Computed values

We ran r2SCAN ΔSCF on r2SCAN+rVV10 geometries on an O atom (in C10H10O3Y; bonded to 2 O) of the adsorbed product of the step O-Y(C5H5)2* + O3 → O-Y(C5H5)(C5H5O3)* (earlier: YCp3 binds at O-H and loses Cp as CpH) on α-cristobalite SiO2(101) with 4.9 single silanols per nm² (coverage 0.61 per nm²) (remark: its lab check passed, but had no case like this; the product may have lower forms) and found that its initial-state contribution to the O 1s core-level shift relative to the substrate peak is 2.66 eV.
We ran r2SCAN ΔSCF on r2SCAN+rVV10 geometries on a surface O atom (bonded to 2 La, and to C of the adsorbate; 1.6 Å above the adsorbate-free surface's top heavy atom) beside reacted hexafluorobutadiene (split into 3 × F (on La) and C4F3 (on La and O)) on La$_2$O$_3$(0001) (hexagonal phase, clean surface) (coverage 0.83 per nm²) (remark: its lab check passed, but had no case like this; the substrate's O line converged slowly; other products may be lower) and found that its initial-state contribution to the O 1s core-level shift relative to the substrate peak is 3.20 eV.
We ran r2SCAN ΔSCF on r2SCAN+rVV10 geometries on an O atom (bonded to C; one of 3 alike) of intact adsorbed dicobalt hexacarbonyl tert-butylacetylene on bare monoclinic ZrO2(-111) (coverage 0.75 per nm²) (remark: its lab check passed, but had no case like this; at best metastable, as a reacted form is lower) and found that its initial-state contribution to the O 1s core-level shift relative to the substrate peak is 2.17 eV.
We ran PBEsol ΔSCF on HSE06 geometries on an O atom (bonded to 1 W at 1.78 Å and 1 Zn at 2.15 Å with an angle of 102°; bonded to the added W; 6.3 Å into the amorphous In3GaZn2O8 from the other interface) at W on In's site with added H (charge +3; spin moment 1 μB; 7.0 Å into the amorphous In3GaZn2O8 from the interface) in a stack of a-Al$_2$O$_3$/a-In$_3$GaZn$_2$O$_8$ stack (remark: atoms' shifts narrowly missed their lab check; one small model of the interface; includes a wider rearrangement of the stack) and found that its initial-state part of the defect-induced O 1s BE shift (same atom, with vs. without the defect) is 2.16 eV and its final-state contribution to the O 1s core-level shift relative to the same atom without the defect is -0.45 eV.
We ran PBEsol ΔSCF on HSE06 geometries on an O atom (bonded to 1 Si at 1.63 Å, 1 Hf at 2.08 Å and 1 Zr at 2.34 Å; 3.2 Å from the defect's centre; at the interface) at an O vacancy with added F (charge 0; spin moment 1 μB; 0.7 Å into the orthorhombic Hf0.5Zr0.5O2 from the interface) in a stack of orthorhombic Hf$_{0.5}$Zr$_{0.5}$O$_2$(100)/amorphous SiO$_2$ stack (remark: atoms' shifts narrowly missed their lab check; one small model of the interface; the alloy is an ordered stand-in) and found that its initial-state contribution to the O 1s core-level shift, referenced to the mean line in defect-free orthorhombic Hf$_{0.5}$Zr$_{0.5}$O$_2$ is -0.03 eV and its core-hole screening contribution to the O 1s BE shift, referenced to the average over interior sites of defect-free o-Hf$_{0.5}$Zr$_{0.5}$O$_2$ is 0.50 eV.